Computed values

[DFT-PBEsol] Cs4Ge3S3 (Fmm2), at 0.5 GPa: electronic density of states near the Fermi level (within about 0.2 eV) = 0.269 states/eV per atom
[DFT-PBE] Mo4IrPt3 (Pmm2), biaxially strained by -2.25% in the (001) plane: electronic density of states near the Fermi level (within about 0.2 eV) = 0.524 states/eV per atom
[DFT-r2SCAN] IrCo2Ga3 (P4/mmm): electronic density of states near the Fermi level (within about 0.2 eV) = 0.342 states/eV per atom, spin polarization P close to the Fermi level = 23.40 %, maximum site-projected spin moment = 0.783 μ_B
[PBE+D3(BJ)] Ca2P (R-3m), biaxially strained by -0.5% in the (0001) plane: electronic density of states near the Fermi level (within about 0.2 eV) = 0.663 states/eV per atom, mean carrier speed at the Fermi energy = 2.830 10⁵ m/s, ΔE vs. the undeformed cell = 0.348 meV atom⁻¹, half-trace of the in-plane stress tensor (compression negative) = -0.360 GPa